Computed values

Q: What does r²SCAN+rVV10 give for the band of the Si-N stretch of NH2 bonded to Si (mixed with the motion of the slab's own bonds; one mode per cell) at the reacting site after the step N-H* + MoO2Cl2 → N-MoO2Cl* + HCl on Si(100)-(2×1):H,NH₂ (one of each per dimer, NH₂ at the same end of every dimer in a row) (in-plane cell area of 1.2 nm²) (remark: not checked against measurements; this method's intensities are noisy on Si and Ge, and weak ones by twofold or more; the product may have lower forms)?
A: The infrared intensity (per cell, field normal to the surface) is 3.6 km/mol.

Q: What does DFT (PBEsol) give for the band of the rock of SiH3 bonded to O (2 modes per cell) at the reacting site after the step Hf-O-H* + SiH3(NiPr2) → Hf-O-SiH3* + HNiPr2 (earlier: HfCl4 binds at O-H and loses Cl as HCl, then H2O replaces the grafted group's Cl with OH, releasing HCl (three times)) on SiO₂(101) (α-cristobalite, 4.9 single silanols/nm²) (in-plane cell area of 1.6 nm²) (remark: not checked against measurements; the product may have lower forms; rough, from few k-points)?
A: The infrared intensity (per cell, summed over both in-plane directions) is 300 km/mol.